Relaxed structures from a DFT study of these cases:
- interstitial C in NiAl (Pm-3m)
- off-center C on Ni's site in NiAl (Pm-3m)
- the rearranged defect that began as C on Al's site in NiAl (Pm-3m)

They can include metastable forms and reference structures, such as a clean host or a free molecule. Learned potentials proposed many of the starting structures, and made any amorphous part.

A periodic cell (Al107CNi108), relaxed in r2SCAN:
216
Lattice="8.5921 8.5921 8.5921 -8.5921 8.5921 -8.5921 -8.5921 -8.5921 8.5921" pbc="T T T"
Ni -5.736 5.735 -5.719
Al -10.034 4.287 -4.286
Al -7.152 4.29 -4.29
Al -4.292 4.294 -4.29
Al -4.282 7.14 -4.276
Al -7.202 7.204 -4.34
Al -4.312 10.041 -4.308
Ni -8.591 2.865 -2.864
Ni -5.723 2.862 -2.858
Ni -5.738 5.733 -2.869
Ni -2.849 5.714 -2.85
Ni -8.591 5.752 -2.888
Ni -5.736 8.583 -2.871
Ni -2.865 8.595 -2.864
Al -10.02 1.435 -1.432
Al -4.293 1.427 -1.428
Al -1.421 1.449 -1.416
Al -10.018 4.302 -1.438
Al -7.163 4.302 -1.438
Al -4.294 4.295 -1.431
Al -1.393 4.257 -1.393
Al -7.152 7.154 -1.426
Al -4.292 7.154 -1.43
Al -1.434 7.161 -1.433
Al -4.3 10.019 -1.435
Al -1.439 10.031 -1.439
Al -1.438 12.887 -1.436
Ni -2.858 -0.009 0.008
Ni -11.45 2.869 -0.005
Ni -8.583 2.867 -0.003
Ni -5.736 2.868 -0.004
Ni -2.876 2.858 0.006
Ni -8.591 5.728 -0.001
Ni -5.723 5.722 0.002
Ni -2.846 5.712 -0.002
Ni -5.723 8.588 0.002
Ni -2.86 8.592 -0.001
Ni -0.005 8.604 -0.006
Ni -2.87 11.454 -0.005
Ni -0.004 11.454 -0.005
Ni -0.009 14.327 0.008
Ni -14.539 0.21 0.219
Ni 0.21 2.645 0.219
Al -10.021 -1.432 1.436
Al -12.81 1.426 1.438
Al -10.004 1.431 1.433
Al -7.157 1.43 1.434
Al -4.309 1.432 1.432
Al -10.02 4.296 1.429
Al -7.158 4.298 1.433
Al -4.293 4.292 1.437
Al -1.421 4.28 1.415
Al 1.426 4.374 1.438
Al -7.161 7.157 1.431
Al -4.289 7.153 1.426
Al -1.432 7.163 1.436
Al 1.431 7.181 1.433
Al -4.294 10.024 1.43
Al -1.435 10.025 1.433
Al 1.43 10.027 1.434
Al -1.438 12.882 1.424
Al 1.432 12.875 1.432
Al -1.388 -1.388 1.474
Al -1.474 1.399 1.465
Al 1.399 15.71 1.465
Ni 0.822 0.822 2.042
Ni 2.645 2.645 2.654
Ni -5.727 -2.864 2.863
Ni -2.84 -2.84 2.863
Ni -14.22 -0.051 2.915
Ni -11.464 -0.011 2.875
Ni -8.586 -0.004 2.868
Ni -5.722 -0.007 2.871
Ni -2.929 -0.015 2.879
Ni -11.428 2.869 2.866
Ni -8.58 2.87 2.869
Ni -5.73 2.869 2.868
Ni -2.858 2.856 2.873
Ni -0.051 2.964 2.915
Ni -8.593 5.723 2.865
Ni -5.727 5.732 2.864
Ni -2.864 5.727 2.862
Ni -0.011 5.72 2.875
Ni -5.722 8.587 2.852
Ni -2.869 8.591 2.865
Ni -0.004 8.599 2.868
Ni 2.87 8.604 2.869
Ni -2.864 11.457 2.863
Ni -0.007 11.462 2.871
Ni 2.869 11.454 2.868
Ni -0.015 14.255 2.879
Al -10.026 -4.295 4.295
Al -4.291 -4.291 4.29
Al -10.02 -1.437 4.301
Al -7.165 -1.437 4.301
Al -4.305 -1.442 4.306
Al -1.405 -1.405 4.269
Al -10.021 1.428 4.296
Al -7.159 1.431 4.299
Al -4.302 1.44 4.302
Al -1.388 1.39 4.252
Al 1.399 1.399 4.338
Al -10.023 4.297 4.298
Al -7.154 4.303 4.303
Al -4.298 4.3 4.302
Al -1.452 4.31 4.317
Al 1.449 4.28 4.285
Al 4.257 4.257 4.257
Al -7.164 7.16 4.293
Al -4.295 7.158 4.295
Al -1.437 7.164 4.301
Al 1.428 7.163 4.296
Al 4.297 7.161 4.298
Al -4.296 10.028 4.292
Al -1.437 10.019 4.301
Al 1.431 10.025 4.299
Al 4.303 10.031 4.303
Ni -11.438 -5.726 5.744
Ni -5.723 -5.723 5.722
Ni -8.597 -2.878 5.742
Ni -5.734 -2.864 5.728
Ni -2.853 -2.853 5.717
Ni -8.593 -0.001 5.733
Ni -5.727 0.001 5.728
Ni -2.84 0.001 5.704
Ni -11.472 2.866 5.71
Ni -8.593 2.865 5.724
Ni -5.73 2.869 5.735
Ni -2.859 2.854 5.723
Ni -0.009 2.856 5.722
Ni 2.858 2.858 5.74
Ni -8.59 5.728 5.729
Ni -5.726 5.746 5.744
Ni -2.878 5.743 5.742
Ni 0.003 5.727 5.728
Ni 2.866 5.712 5.71
Ni 5.714 5.714 5.713
Ni -5.724 8.59 5.7
Ni -2.878 8.588 5.742
Ni -0.001 8.591 5.733
Ni 2.865 8.592 5.724
Ni 5.728 8.595 5.729
Ni -2.864 11.45 5.728
Ni -0.015 -0.015 5.794
Al -4.273 -4.273 7.137
Al 7.14 7.14 7.146
Al -7.178 -4.301 7.165
Al -7.157 -1.428 7.16
Al -4.291 -1.426 7.155
Al -1.442 -1.442 7.169
Al -7.161 1.435 7.158
Al -4.29 1.429 7.154
Al -1.438 1.44 7.166
Al 1.432 1.432 7.173
Al -7.165 4.299 7.164
Al -4.297 4.299 7.161
Al -1.438 4.3 7.162
Al 1.427 4.292 7.157
Al 4.295 4.295 7.158
Al -7.143 7.172 7.176
Al -4.335 7.199 7.199
Al -1.431 7.158 7.159
Al 1.438 7.153 7.153
Al 4.294 7.154 7.156
Al -4.301 10.007 7.165
Al 1.435 10.024 7.158
Ni -5.689 -5.689 8.553
Ni -5.723 -2.858 8.587
Ni -2.864 -2.864 8.598
Ni -8.594 -2.836 8.588
Ni -5.725 0.009 8.589
Ni -2.864 0.001 8.591
Ni -0.007 -0.007 8.586
Ni -5.724 2.856 8.589
Ni -2.87 2.869 8.594
Ni -0.004 2.869 8.594
Ni 2.868 2.868 8.6
Ni -5.734 5.716 8.598
Ni -2.88 5.746 8.59
Ni 0 5.732 8.591
Ni 2.862 5.722 8.587
Ni 5.733 5.733 8.602
Ni -2.836 8.59 8.588
Ni 0.012 8.587 8.586
Ni 2.862 8.588 8.587
C -6.749 -6.749 9.613
Al -4.301 -4.301 10.042
Al -4.296 -1.428 10.021
Al -1.437 -1.437 10.029
Al -4.294 1.435 10.025
Al -1.435 1.431 10.023
Al 1.43 1.43 10.021
Al -4.3 4.299 10.029
Al -1.439 4.303 10.018
Al 1.432 4.298 10.022
Al 4.302 4.302 10.027
Al -4.312 7.172 10.007
Al 1.433 7.157 10.025
Al 4.29 7.154 10.016
Ni -0.004 -0.004 11.45
Ni -0.005 2.87 11.444
Ni 2.867 2.867 11.447
Ni -2.878 -2.878 11.461
Ni -5.724 -2.836 11.458
Ni -2.869 -0.001 11.457
Ni -2.86 2.865 11.457
Ni -2.865 5.728 11.454
Ni -0.001 5.723 11.458
Al -1.437 -1.437 12.884
Al -1.432 1.428 12.885
Al 1.431 1.431 12.868
Al 1.435 4.296 12.884
Ni -0.011 -0.011 14.328
Ni -0.002 2.869 14.292
Al 1.426 1.426 15.674
Ni -0.051 -0.051 17.085
